First-principles data

When tetragonal beryllium phosphide BeP2 [P41212] (at T = 300 K) is calculated with DFT-r2SCAN, the grain-interior phonon thermal conductivity parallel to a at 100 nm grain size is 19 W/(m·K), the intragranular κ_lat along the b axis (grain size 100 nm) is 19 W/(m·K) and the single-grain lattice thermal conductivity κ_l (c axis, 100 nm grain) is 11 W/(m·K). We ran DFT-r2SCAN on tetragonal zirconium titanium nickel antimonide Zr2TiNi4Sb4 [I-42m] and found that its powder SHG coefficient is 92.0 pm/V, its d_max for E(2ω) ∥ E(ω) is 126 pm/V and its Miller δ is 0.016 pm/V. When trigonal Bi4GeSTe6 [P-3m1] is calculated with HSE06 + SOC, the relaxation-time-normalized electrical conductivity of the undoped crystal parallel to the a axis at 300 K is 0.30 ×10¹⁸ per Ω m s, the relaxation-time-normalized electrical conductivity of the undoped crystal parallel to the a axis at 600 K is 1.5 ×10¹⁸ per Ω m s and the relaxation-time-normalized electrical conductivity of the undoped crystal parallel to the a axis at 900 K is 3.5 ×10¹⁸ per Ω m s. When tetragonal europium bromide EuBr2 [P4/n] (at T = 300 K) is calculated with r²SCAN+rVV10, the lattice thermal conductivity is 0.55 W/(m·K), the lattice thermal conductivity without isotope scattering is 0.55 W/(m·K), the polycrystalline lattice thermal conductivity (100 nm grain size) is 0.50 W/(m·K), the phononic thermal diffusivity is 0.41 mm²/s, the ρc_v is 1.33 MJ/(m³ K) and the specific-heat-weighted anharmonic phonon linewidth in percent of frequency is 4.7. We ran DFT-r2SCAN on monoclinic sodium niobium sulfide NaNbS6 [Cc] (at T = 300 K) and found that its median mean free path of heat-carrying phonons is 13 nm, its median group velocity of heat-carrying phonons is 2.1 km/s and its median relaxation time of heat-carrying phonons is 5.3 ps. We ran HSE06 + SOC on La3TiAs5 [P63/mcm] and found that its intrinsic electron or hole concentration at 300 K is 1.7e+21 cm^-3, its intrinsic electron or hole concentration at 600 K is 1.7e+21 cm^-3 and its intrinsic electron or hole concentration at 900 K is 1.7e+21 cm^-3. When MgZn7O8 [P3m1] is calculated with DFT-r2SCAN, the dominant Raman mode frequency is 99 cm^-1, the area percentage of the strongest Raman peak is 24, the Raman scattering efficiency of the most intense mode is 13 ×10⁻⁹ per cm per sr, the total Raman scattering efficiency S is 56 ×10⁻⁹ per cm per sr and the average electronic dielectric constant is 4.05. We ran HSE06 + SOC on holes in HfGeTe4 [Cmc21] and found that its maximum PF/τ at 300 K is 3.7 ×10¹⁰ W/(m K² s), its maximum PF/τ at 600 K is 10 ×10¹⁰ W/(m K² s) and its maximum PF/τ at 900 K is 18 ×10¹⁰ W/(m K² s). When Al4SnO7 [Pmn21] is calculated with DFT-r2SCAN, the powder SHG coefficient is 0.30 pm/V, the d_max for E(2ω) ∥ E(ω) is 0.61 pm/V and the Miller δ is 0.035 pm/V. When ZnGaAlTe4 [I-4] (at 300 K) is calculated with r²SCAN+rVV10, the grain-interior phonon thermal conductivity parallel to a at 100 nm grain size is 2.9 W/(m·K), the intragranular κ_lat along the b axis (grain size 100 nm) is 2.9 W/(m·K) and the single-grain lattice thermal conductivity κ_l (c axis, 100 nm grain) is 3.1 W/(m·K). When orthorhombic GeP2 [Pbam] (at T = 300 K) is calculated with r²SCAN+rVV10, the median speed of heat-carrying phonons along the lowest-κ direction is 0.92 km/s and the median relaxation time of heat-carrying phonons along the lowest-κ direction is 47 ps. We ran DFT-r2SCAN on BaMo2O5(SeO3)2 [Cmc21] and found that its c_v at 298 K is 0.451 J/(g K).